First-principles data

formula; symmetry; functional; computed band gap [eV]
monoclinic Ag1 Ba1 O6 Se2; C2/c; HSE06; 1.43
cubic Al1 Fe1 Ir1 Zr1; F-43m; r2SCAN; 0.57
triclinic C11H15ClN4O; P-1; HSE06; 4.05
Mg10Si3O14(OH)4; Pnnm; HSE06; 7.12